{"formula": "α-Al2O3", "sg": "R-3c", "case": "C–La complex (CAl–LaAl), charge -2, spin 1/2, about C1 symmetry, nucleus: Al with 6 O at 1.78 to 2.05 Å, 2.8 Å from the atom with the most spin", "xc": "HSE06", "remark": "the isotropic part lacks core polarization", "a_iso(²⁷Al) [MHz]": 35.6, "²⁷Al dipolar hyperfine coupling b (A∥ = a_iso + 2b) [MHz]": 2.89}
{"formula": "w-AlN", "case": "Y–N complex (Y_Al–N_i), charge 0, spin 1/2, about Cs symmetry, nucleus: Al with 4 N at 1.79 to 1.88 Å, 1.79 Å from the atom with the most spin, mean of 2 alike", "xc": "DD-PBE0 on HSE06 geometries", "remark": "the isotropic part lacks core polarization", "a_iso(²⁷Al) [MHz]": 29.5, "²⁷Al dipolar hyperfine coupling b (A∥ = a_iso + 2b) [MHz]": 6.60}